LaSiGeTaO8 [I-4m2] (+1.5% biaxial strain in the (100) plane, other dimensions held) was studied in GGA-PBEsol, where its mean distance to the nearest neighbour equals 1.814 Å, its shortest distance from O to its first shell of neighbours equals 1.681 Å and its longest distance from O to its first shell of neighbours equals 1.783 Å.

Within GGA-PBEsol, TaWO5 (tantalum tungsten oxide) [Amm2] (at the lattice parameters of RuWO5) is found to have a mean distance to the nearest neighbour of 1.897 Å and a mean distance from the Ta site to its 6 nearest neighbours of 1.979 Å.

Within r²SCAN, InGa2Al2As5 (indium gallium aluminum arsenide) [Cm] (under biaxial strain of +2% in the (001) plane, other dimensions fixed) is found to have a mean distance to the nearest neighbour of 2.497 Å, a shortest distance from Ga to its first shell of neighbours of 2.469 Å and a longest distance from Ga to its first shell of neighbours of 2.514 Å.

Within DFT-LDA, AlB3N3P [Cm] (under uniaxial strain of -1.5% in the [001] direction, other dimensions fixed) is found to have a mean distance to the nearest neighbour of 1.635 Å, a shortest distance from N to its first shell of neighbours of 1.516 Å and a longest distance from N to its first shell of neighbours of 1.616 Å.

Within GGA-PBEsol, CoPt2NiAl4 intermetallic [I4mm] (under biaxial strain of +2% in the (001) plane, other dimensions fixed) is found to have a mean distance to the nearest neighbour of 2.533 Å, a shortest distance from Al to its first shell of neighbours of 2.499 Å and a longest distance from Al to its first shell of neighbours of 3.247 Å.

Within rev-vdW-DF2, VMo3S2Te6 [Pmm2] (under biaxial strain of +3% in the (010) plane, other dimensions fixed) is found to have a mean distance to the nearest neighbour of 2.625 Å, a shortest distance from Te to its first shell of neighbours of 2.682 Å and a longest distance from Te to its first shell of neighbours of 2.805 Å.

Within GGA-PBEsol, PtCdIn8 intermetallic [C222] (at the lattice parameters of NiCdIn8) is found to have a mean distance to the nearest neighbour of 2.757 Å and a mean distance from the Pt site to its 8 nearest neighbours of 2.743 Å.

Within GGA-PBE, HfTeO4 [Cmmm] (remark: doubtful) is found to have a mean distance to the nearest neighbour of 2.116 Å and a mean distance from the Hf site to its 6 nearest neighbours of 2.106 Å.

Al2SeS [P3m1] (at the lattice parameters of Ga2SeS) was studied in PBE+D3(BJ), where its mean distance to the nearest neighbour equals 2.394 Å and its mean distance from the Al site to its 4 nearest neighbours equals 2.435 Å.

Rb2PdCl6 (rubidium palladium chloride) [Fm-3m] (at the lattice parameters of Cs2PdCl6) was studied in GGA-PBE, where its mean distance to the nearest neighbour equals 2.659 Å and its mean distance from the Rb site to its 12 nearest neighbours equals 3.740 Å.

Within GGA-PBE, Pb2SSe [P21/m] (under uniaxial strain of +2.4% in the [001] direction, other dimensions fixed) is found to have a mean distance to the nearest neighbour of 3.046 Å, a shortest distance from Pb to its first shell of neighbours of 3.008 Å and a longest distance from Pb to its first shell of neighbours of 3.156 Å.

Within GGA-PBEsol, delta3-MoN (under uniaxial strain of +3% in the [0001] direction, other dimensions fixed) is found to have a mean distance to the nearest neighbour of 2.149 Å, a shortest distance from Mo to its first shell of neighbours of 2.127 Å and a longest distance from Mo to its first shell of neighbours of 2.253 Å.